Q: What does r2SCAN+U give for LaCu3Ni4O12 in Im-3?
A: The La 5d PDOS per atom integrated over occupied states is 1.1, the normalized first moment of the occupied La 5d projected density of states about EF is -3.56 eV, the La 4f PDOS per atom integrated over occupied states is 0.2, the normalized first moment of the occupied La 4f projected density of states about EF is -2.32 eV, the Cu 3d PDOS per atom integrated over occupied states is 9.1 and the normalized first moment of the occupied Cu 3d projected density of states about EF is -4.16 eV.

Task: estimate the r2SCAN result for Hf2MgSc in P4mm.
Answer: Bader volume averaged over Sc sites 16.4 Å^3, Bader volume averaged over Mg sites 16.8 Å^3 and Bader volume averaged over Hf sites 29.2 Å^3

Q: What does r2SCAN+rVV10 give for C17H12N6O3S2 in C2/c?
A: The formation energy per atom is -0.03 eV/atom.

Task: estimate the r2SCAN result for SbTi3 in I4/mcm.
Answer: orbital-resolved DOS at EF for Ti 3d (eV⁻¹ per Ti atom) 0.87, orbital-resolved DOS at EF for Sb 5s (eV⁻¹ per Sb atom) 0.007 and orbital-resolved DOS at EF for Sb 5p (eV⁻¹ per Sb atom) 0.065

Q: What does r2SCAN+rVV10 give for C15H20Cl2SiZr in P-1?
A: The mean net atomic charge of Zr from Bader analysis is 2.18 e, the mean net atomic charge of Si from Bader analysis is 2.94 e, the mean net atomic charge of C from Bader analysis is -0.31 e, the mean net atomic charge of H from Bader analysis is 0.05 e and the mean net atomic charge of Cl from Bader analysis is -0.68 e.

Q: What does r2SCAN + SOC give for C11H7ClO3 in P-1?
A: The VB spin splitting is 0.00 meV, the valence-band spin-splitting constant is 0.00 eV Å, the conduction-band spin splitting is 0.00 meV and the conduction-band spin-splitting constant α is 0.00 eV Å.

Task: estimate the r2SCAN result for HfPSbZr in P-3m1.
Answer: G 73.9 GPa, Young's modulus E 185 GPa, Poisson's ratio (μ) 0.25, mass per unit volume 8.38 g cm⁻³, bulk modulus (K) 124 GPa and Ranganathan–Ostoja-Starzewski anisotropy index 0.75

Q: What does r2SCAN give for LaO4Pd2 in I41/a?
A: The plasma frequency ωp is 1.98 eV, the RMS Fermi velocity is 1.83 ×10⁵ m/s, the product of resistivity and mean free path is 27.9 ×10⁻¹⁶ Ω m², the minimum plasma frequency is 0.65 eV, the maximum Drude plasma frequency is 2.38 eV and the ρλ product along the best axis is 19.8 ×10⁻¹⁶ Ω m².

Task: estimate the r2SCAN result for NdAl2Ge2 in P-3m1.
Answer: mean net atomic charge of Nd from Bader analysis 1.47 e, mean net atomic charge of Al from Bader analysis 1.70 e and mean net atomic charge of Ge from Bader analysis -2.43 e

Task: estimate the r2SCAN+rVV10 result for HfSe4Te in P2/m.
Answer: G 20.9 GPa, Young's modulus E 51.4 GPa, Poisson's ratio (μ) 0.23, mass per unit volume 6.43 g cm⁻³, bulk modulus (K) 25.8 GPa and Ranganathan–Ostoja-Starzewski anisotropy index 3.7

Task: estimate the r2SCAN + SOC result for Zr(SeO3)2 in P21/c.
Answer: VB spin splitting 0.00 meV, valence-band spin-splitting constant 0.00 eV Å, conduction-band spin splitting 0.00 meV and conduction-band spin-splitting constant α 0.00 eV Å

Q: What does r2SCAN give for Ir-193 Moessbauer spectrometry of GaIrPtTi in I-4m2?
A: The δ(Ir) relative to metallic Ir is -0.07 mm/s.

Q: What does r2SCAN give for BaCo4Ge6 in I-42m?
A: The total magnetic moment per atom is 0.05 μB/atom.

Task: estimate the r2SCAN result for La3NpO4Cl4 in P4mm.
Answer: effective DOS Nv (T = 300 K) 1.1e+20 cm⁻³ and energy separation to the next valence band of the same spin 0.30 eV

Q: What does r2SCAN+rVV10 give for CsNdS2 in R-3m?
A: The electron DOS effective mass is 1.2 m₀, the Nc at 300 K is 3.4e+19 cm⁻³, the ΔE to next CB is 2.29 eV, the hole mass is 1.0 m₀, the hole density-of-states effective mass is 2.0 m₀ and the effective DOS Nv (T = 300 K) is 7.1e+19 cm⁻³.

Q: What does r2SCAN+rVV10 give for La2NSnSr in P4/mmm?
A: The mean net atomic charge of Sr from Bader analysis is 1.29 e, the mean net atomic charge of La from Bader analysis is 1.35 e, the mean net atomic charge of Sn from Bader analysis is -2.12 e and the mean net atomic charge of N from Bader analysis is -1.87 e.

Task: estimate the r2SCAN result for Ag4CaIn4 in I4/m.
Answer: DOS(EF) 0.31 per eV per atom

Q: What does r2SCAN give for Zn4Ga5Al2 in Immm?
A: The bare Drude plasma energy is 7.39 eV, the minimum Drude plasma frequency over polarization directions is 5.67 eV, the lowest plasmon energy is 13.49 eV, the plasmonic FOM (−Re ε/Im ε) at 633 nm is 1.3, the solar absorptance of an opaque sample is 14 % and the VLT (10 nm film) is 8 %.

Q: What does r2SCAN+rVV10 give for F2PRb5Se4 in Amm2?
A: The effective mass of electrons is 0.93 m₀.

Q: What does r2SCAN give for CaCuO4Pt in C2/c?
A: The mean atomic volume is 11.8 Å^3/atom.

Task: estimate the r2SCAN result for Au3Ba2 in R-3m.
Answer: bulk modulus B 39 GPa

Task: estimate the r2SCAN result for Sr3Ti2RuO9 in P-3m1.
Answer: ratio of bulk modulus to shear modulus 1.78, longitudinal speed of sound 7.75 km/s, shear-wave speed cs 4.39 km/s, vm 4.89 km/s, Debye temperature 636 K and minimum lattice thermal conductivity 1.8 W m⁻¹ K⁻¹

Q: What does r2SCAN+U+rVV10 give for Cl6CrTl2 in Fm-3m?
A: The mean atomic volume is 23.8 Å^3/atom.

Task: estimate the r2SCAN+rVV10 result for NaAt·2H2O in P-1.
Answer: dNN(O–H) 0.97 Å, dNN(Na–O) 2.34 Å and dNN(H–At) 2.66 Å